Simulation summary

We ran ωB97M-V//ωB97X-D3(BJ) on the gas-phase dissociation SiFBrI2⁻ → SiBrI2⁻ + F (remark: not checked against measurements) and found that its dissociation energy at 0 K is 4.47 eV.
We ran ωB97M-V//ωB97X-D3(BJ) on the gas-phase dissociation Hf(vinyl)(OMe)3⁺ → Hf(vinyl)(OMe)2 + OCH3⁺ (rearranged) (remark: not checked against measurements) and found that its dissociation energy at 0 K is 4.22 eV.
We ran ωB97M-V//ωB97X-D3(BJ) on the gas-phase dissociation GaBr3(CO)⁺ → GaBr2(CO)⁺ + Br (remark: not checked against measurements) and found that its dissociation energy at 0 K is 0.86 eV.
When the gas-phase dissociation ScCl2(OEt)⁻ → ScCl(OEt) + Cl⁻ is calculated with ωB97M-V//ωB97X-D3(BJ) (remark: not checked against measurements), the dissociation energy at 0 K is 2.89 eV.
We ran ωB97M-V//ωB97X-D3(BJ) on the gas-phase dissociation ReO2F⁻ → ReO2 + F⁻ (remark: not checked against measurements) and found that its dissociation energy at 0 K is 4.97 eV.
We ran ωB97M-V//ωB97X-D3(BJ) on the SeO(OH)⁺ + OH dissociation channel of isolated SeO(OH)2⁺ (remark: not checked against measurements) and found that its dissociation energy at 0 K is 1.39 eV.
When anion fragmentation (NiPr⁻ → CH3CHN + CH3⁻, gas phase) (parent molecule: isopropylnitrene) is calculated with ωB97M-V//ωB97X-D3(BJ) (remark: not checked against measurements), the dissociation energy at 0 K is 1.07 eV.
We ran ωB97M-V//ωB97X-D3(BJ) on gas-phase fragmentation of the MnOF⁻ anion to O⁻ and neutral MnF (remark: not checked against measurements) and found that its dissociation energy at 0 K is 4.83 eV.